We ran r2SCAN on Ta substituting for Mo (next to 6 Mo and 2 W) in Mo<sub>4</sub>W [C2/m] (Ta doping level: 12.5%) and found that its mean density of states in a window of roughly ±0.4 eV centred on E<sub>F</sub> is 0.485 states/eV per atom.